DFT results

At the r2SCAN level, an O atom (bonded to 1 In, 1 Ga and 2 Zn; 3.74 Å from the defect) at an O vacancy (charge +2; the missing O was bonded to 1 Ga and 3 Zn; nearest metals Zn at 1.7 Å, Zn at 2.4 Å, Ga at 2.4 Å, Zn at 3.0 Å and Ga at 3.3 Å) in amorphous InGaZnO_x (In/Ga/Zn molar ratio 1/1/2) (remark: such values missed their lab check; a learned potential made the glass; includes a lasting rearrangement of the glass) shows a quadrupole coupling C_Q of ¹⁷O of -3.07 MHz and a field-gradient asymmetry η of 0.83.
At the r²SCAN+rVV10 level, the band of the Si-O stretch of OH bonded to Si (3 modes per cell) at the reacting site after the step Si-O-H* + HfCl4 → Si-O-HfCl3* + HCl (earlier: SiCl4 binds at O-H and loses Cl as HCl, then H2O replaces the grafted group's Cl with OH, releasing HCl (three times)) on α-cristobalite SiO2(101) slab bearing 4.9 single silanols (≡Si-OH) per square nanometer of surface (lateral cell size 1.6 nm²) (remark: such values missed their lab check in r2SCAN+rVV10; the product may have lower forms) shows a harmonic wavenumber of the band's lowest mode of 906 cm-1, a harmonic wavenumber of the band's highest mode of 943 cm-1, a harmonic wavenumber (as seen by a field normal to the surface) of 931 cm-1 and a harmonic wavenumber (as seen by a field parallel to the surface) of 910 cm-1.
At the TASK on r²SCAN geometries level, ZnSe (space group F-43m) doped with Na to 1.4×10²¹ cm⁻³ (6.25% substitution of Zn) (neutral dopants in a periodic supercell, undoped r2SCAN lattice parameters, without SOC) (remark: not checked against measurements) shows a Fermi level below the valence band edge (undoped host with as many holes in rigid bands) of 0.228 eV and a density of states at the Fermi level (undoped host with as many holes in rigid bands) of 9.3e+21 per eV per cm³.
According to PBEsol, the band of the rock of CH3 bonded to Si (mixed with the antisymmetric Si-C stretch of CH3 bonded to Si; Al-O stretch of OH bonded to two Al; the 3rd highest in wavenumber of 3 such; 2 modes per cell) at the reacting site after the step O-H* + SiMe3(NMe2) → O-SiMe3* + HNMe2 on hydroxylated α-Al2O3(0001) surface with 15.3 bridging OH groups per nm² (lateral cell size 1.4 nm²) (remark: not checked against measurements; the product may have lower forms; rough, from few k-points) has an infrared intensity (per cell, summed over both in-plane directions) of 49 km/mol.
According to rev-vdW-DF2, the band of the bend of NH bonded to two Si (the lower in wavenumber of 2 such; 3 modes per cell) at the reacting site before the step N-H* + HfBr4 → N-HfBr3* + HBr on β-Si3N4(0001) surface terminated with 6.0 NH2 and 6.0 NH per nm² (lateral cell size 1.5 nm²) (remark: such values missed their lab check in r2SCAN+rVV10) has a harmonic wavenumber (intensity-weighted mean) of 784 cm-1.
At the RPBE on r²SCAN geometries level, Pd migration by the vacancy mechanism in RhSi (Pnma) (on Rh's site, paired with a vacancy of Rh, axes b < a < c, rich limits set by the pure elements or spontaneous vacancies, ignoring other compounds) (remark: the same calculation in r2SCAN missed its lab check; an upper bound; diffusion in real samples may be far faster) shows an activation energy of diffusion with equilibrium vacancies (Rh-rich) of 5.29 eV and an activation energy of diffusion with equilibrium vacancies (Si-rich) of 3.71 eV.
According to r2SCAN, F solute at the Σ3 (111)[1-10] STGB in fcc Al (one impurity atom per 0.83 nm²) (remark: not checked against measurements) has a free-surface segregation energy from its most stable form, off the lattice sites beside an empty Al site, in bulk Al (negative if bound) (solute left where the cleavage finds it) of -1.37 eV.
At the HSE06 level, Rh on the In site in bixbyite In2O3 (charge +1, spin 1/2, on the In site with 6 O at a mean 2.18 Å, about Ci symmetry, nucleus: In with 6 O at 2.13 to 2.24 Å, 3.34 Å from the atom with the most spin, mean of 2 alike) (remark: the isotropic part lacks core polarization) shows an isotropic ¹¹⁵In hyperfine coupling a of -10.2 MHz and an axial ¹¹⁵In hyperfine coupling b (A∥ = a + 2b) of 0.32 MHz.
At the rev-vdW-DF2 level, cyclo[CH2CH2CH2CH2CH] adsorbed on Al/Cu-terminated θ-CuAl2(101) (remark: this method missed its lab check) shows a formation energy (against CH4(g) and H2(g)) of 3.53 eV.
At the r2SCAN level, polar o-ZrO2 co-doped on the cation sublattice with Sc (12.5%) and Mo (6.25%) (0 GPa, Zr26Sc4Mo2O64 quasirandom supercell, single configuration) (remark: not checked against measurements) shows a mean optical permittivity of 5.16.
According to r2SCAN, an extra Ti atom in amorphous Al3O3N (charge 0, mean over cells) (remark: a learned potential made the glass; charge or spin leaves the guest in some cells) has a Bader charge of Ti (at the transition state of migration) of 1.17 e, a net spin moment (at the transition state of migration) of 2 μB, a distance from Ti to its nearest atom (at the transition state of migration) of 1.94 Å and a strain energy of the glass (at the transition state of migration) of 7.21 eV.
According to LAK on r²SCAN geometries, a Ga atom (bonded to 4 O; 3.83 Å from the defect) at an O vacancy holding one H (charge -1; as H on metal; the missing O was bonded to 1 Ga and 2 Zn; nearest metals Zn at 1.2 Å, Zn at 1.8 Å, Ga at 1.9 Å, Zn at 3.3 Å and Ga at 3.8 Å) in InGaZnO4 in a low-density amorphous state at 5.53 g/cm³ (remark: such values missed their lab check; a learned potential made the glass; it may ionize in a larger cell; metals trap two of the electrons, and in HSE06 such forms are almost never as stable as charge +1) has a quadrupole coupling C_Q of ⁷¹Ga of -10.4 MHz.
According to PBEsol on HSE06 geometries, Al on Hf's site next to Ti on Hf's site in HfZrO4 (Pc) (polar orthorhombic phase, Hf and Zr in alternate (001) planes, charge -2, spin 1/2, about C1 symmetry, nucleus: Hf with 7 O at 2.01 to 2.32 Å, 3.77 Å from the atom with the most spin) (remark: hardly checked against measurements for such a metal; the isotropic part lacks core polarization) has an isotropic ¹⁷⁷Hf hyperfine coupling a of 1.13 MHz and an axial ¹⁷⁷Hf hyperfine coupling b (A∥ = a + 2b) of 0.29 MHz.
At the PBEsol ΔSCF on r²SCAN+rVV10 geometries level, an Al atom (in AlCl2; bonded to 2 Cl, and to 3 O of the surface) of the adsorbed product of the step O-H* + AlCl3 → O-AlCl2* + HCl on hydroxylated monoclinic HfO2(001), with 7.6 bridging OH per nm² (coverage 0.95 per nm²) (remark: its lab check passed, but had no case like this; its calibration, in a metal, may not carry over; the product may have lower forms) shows a core-level Al 2p3/2 binding energy (from the vacuum level of the adsorbate-free surface, calibrated to one measured line) of 79.07 eV.
According to LAK on r²SCAN geometries, an In atom (bonded to 6 O; 3.14 Å from the defect) at interstitial H (charge +1; as a hydroxyl; nearest metals Ga at 2.5 Å, In at 2.6 Å, In at 2.6 Å, In at 2.9 Å and In at 3.1 Å) in amorphous InGaZnO_x (In/Ga/Zn molar ratio 5/1/3) (remark: such values missed their lab check, which had only other elements; a learned potential made the glass) has a quadrupole coupling C_Q of ¹¹⁵In of -251 MHz.
According to r2SCAN, an O atom (bonded to 1 In and 2 Ga; 3.67 Å from the defect) at an O vacancy (charge +2; the missing O was bonded to 3 Ga; nearest metals Ga at 1.8 Å, Ga at 2.0 Å, Ga at 2.3 Å, Ga at 2.5 Å and Ga at 3.2 Å) in a-InGaO (In:Ga = 1:5) (remark: not checked against measurements; a learned potential made the glass; includes a lasting rearrangement of the glass; without the cell's charged background, about 0.2 eV higher per unit of positive charge; with the core hole its sign may differ) has an initial-state O 1s binding-energy shift (relative to its element's mean in the defect-free film) of 0.00 eV and an initial-state O 1s binding-energy shift (relative to the same atom without the defect) of 0.06 eV.
At the r²SCAN + T-matrix and Boltzmann transport level, Rh on the C site in 4H-SiC (P6_3mc, #186) (4H structure, rhodium relaxes away from the quasi-cubic carbon site, net charge -1, 1 × 10^20 defects/cm^3, ignoring scattering by free carriers) (remark: this method missed its lab check on dopants that give free carriers; the defect's scattering is probably a little low) shows a mean phonon-defect scattering rate (2 THz) of 1.4 ns⁻¹, a mean phonon-defect scattering rate (3 THz) of 14 ns⁻¹, a mean phonon-defect scattering rate (4 THz) of 230 ns⁻¹, a mean phonon-defect scattering rate (6 THz) of 150 ns⁻¹, a mean phonon-defect scattering rate (8 THz) of 120 ns⁻¹ and a mean phonon-defect scattering rate (12 THz) of 140 ns⁻¹.
At the HISS level, the O-on-C substitutional center near the interface of SiO2 with the polar basal planes of 4H-SiC (SiO2 on C-face 4H-SiC(000-1), interface 2, 3.6 Å deep in the 4H-SiC, site with 4 Si neighbours) (remark: one site in one model; the same calculation in HSE06 missed its lab check) shows an effective correlation energy U (charge +1) of -0.31 eV and an effective correlation energy U (charge 0) of 2.32 eV.
At the harmonic transition-state theory on r²SCAN+rVV10//rev-vdW-DF2 level, the reaction Zr(MeCp)2(CH3)* → Zr(MeCp)(CH3)* + (MeCp)* on Si-terminated ZrSi2(021) (axes c < a < b) (remark: the same calculation in rev-vdW-DF2 missed its lab check on barriers; DFT didn't follow the whole path; further bonds break past the saddle) shows a log10 of the forward rate constant in s⁻¹ (200 °C) of 3.4, a log10 of the forward rate constant in s⁻¹ (300 °C) of 5.2, a log10 of the forward rate constant in s⁻¹ (400 °C) of 6.5 and a log10 of the backward rate constant in s⁻¹ (300 °C, per site at unit coverages) of 1.3.
At the optB88-vdW on rev-vdW-DF2 geometries level, an ordered monolayer of the carboxylic acid C7H5F9O2 (R-COOH → RCOO* + H*, R = 1H,1H,2H,2H-perfluorohexyl, H* on a surface anion) on uncovered (110) surface of SnO2 with the rutile structure (2.33 molecules per square nanometre, with 1 in the computational cell) (remark: this kind of calculation missed its lab check; sensitive to the slab's thickness; such changes were mostly too negative) shows a change in work function on coating (the step in the vacuum level, with no band bending) of -0.81 eV.
According to HSE06 ΔSCF, a Si atom (bonded to 3 O at 1.61 to 1.65 Å and 1 Si at 2.49 Å; 1.2 Å from the defect's centre; 5.6 Å into the amorphous SiO2 from the other interface) at an O vacancy (charge 0; 5.2 Å into the amorphous SiO2 from the interface) in a stack of SiO2 on Si(001) (model 2) (remark: atoms' shifts narrowly missed their lab check; one small model of the interface; the frozen core made Si's shifts 12% too large in test molecules) has a core-level Si 2p binding-energy shift (relative to the same atom without the defect) of -0.61 eV.
At the HSE06//r²SCAN+rVV10 level, a single Mn adatom on monolayer MoS2 under 1.5% of biaxial tension (remark: the same calculation in r2SCAN+rVV10 missed its lab check on barriers; the program warned about an electronic state; may depend on the cell and k-mesh; assumes that the spin changes freely along the path; functionals disagree on its spin) shows a hopping diffusion barrier in the easiest direction of 0.240 eV.
At the rev-vdW-DF2 level, surface reaction CH3NCH* → CH3N* + CH* over Al-terminated D0_23-ZrAl3(110) (remark: this method missed its lab check) shows an activation barrier from the adsorbed reactant of 0.86 eV.
According to ωB97M-V/SMD//B3LYP-D4 with no outer waters, aqueous [Zr(HPO4)2(OH)(H2O)2]⁻ (pentagonal bipyramidal, singlet, ligand bound by 4 phosphoryl O, protonated at phosphoryl O ×2; ligand, in any protonation state: phosphate) has a HOMO energy of -10.473 eV, a LUMO energy (may be a diffuse state) of 0.626 eV, a continuum solvation energy of -409.6 kJ/mol and a dipole moment (about the center of mass) of 16.81 D.